Simulation summary

transition-state theory on r2SCAN+rVV10 run on bare Ru(0001), HfCl4 adsorbed on a full inhibitor layer of bis(dimethylamino)dimethylsilane (bound by SiMe2(NMe2)2 → SiC6H17N2* + ½ H2; 1.9 per nm²), less one molecule per cell,, 1.57 nm² cell (remark: not checked against measurements; with estimated vibrations) finished: Arrhenius activation energy of molecular desorption (250 °C) = 3.11 eV, log10 of the prefactor of molecular desorption in s⁻¹ (250 °C) = 17.6, log10 of the rate constant of molecular desorption in s⁻¹ (150 °C) = -19.5, log10 of the rate constant of molecular desorption in s⁻¹ (250 °C) = -12.4, log10 of the rate constant of molecular desorption in s⁻¹ (350 °C) = -7.6
transition-state theory on optB88-vdW//r2SCAN+rVV10 run on pristine (100) surface of TiN, trimethylamine adsorbed, cell footprint 1.16 nm² (remark: not checked against measurements) finished: Arrhenius activation energy of molecular desorption (250 °C) = 0.97 eV, log10 of the rate constant of molecular desorption in s⁻¹ (150 °C) = 5.3, log10 of the rate constant of molecular desorption in s⁻¹ (250 °C) = 7.5, log10 of the rate constant of molecular desorption in s⁻¹ (350 °C) = 9.0, log10 of the rate constant of molecular desorption in s⁻¹ (450 °C) = 10.1
transition-state theory on rev-vdW-DF2//r2SCAN+rVV10 run on native copper oxide modeled as Cu2O(100) with 5.6 bridging OH nm⁻², MoCl5 adsorbed on a full inhibitor layer of (dimethylamino)trimethylsilane (bound by SiMe3(NMe2) + H* → SiC3H9* + C2H7N; 2.8 per nm²), less one molecule per cell,, cell footprint 1.43 nm² (remark: not checked against measurements; with estimated vibrations) finished: Arrhenius activation energy of molecular desorption (400 °C) = 1.51 eV, log10 of the rate constant of molecular desorption in s⁻¹ (250 °C) = 2.1, log10 of the rate constant of molecular desorption in s⁻¹ (400 °C) = 5.3, log10 of the rate constant of molecular desorption in s⁻¹ (550 °C) = 7.4
transition-state theory on r2SCAN+rVV10 run on amorphous HfO2 with 6.7 OH per nm², (diethylamino)trimethylsilane adsorbed, 1.19 nm² cell (remark: not checked against measurements; one patch of a glass that a learned potential made) finished: Arrhenius activation energy of molecular desorption (250 °C) = 1.00 eV, log10 of the prefactor of molecular desorption in s⁻¹ (250 °C) = 19.1, log10 of the rate constant of molecular desorption in s⁻¹ (150 °C) = 7.2, log10 of the rate constant of molecular desorption in s⁻¹ (250 °C) = 9.5, log10 of the rate constant of molecular desorption in s⁻¹ (350 °C) = 11.1, log10 of the rate constant of molecular desorption in s⁻¹ (450 °C) = 12.1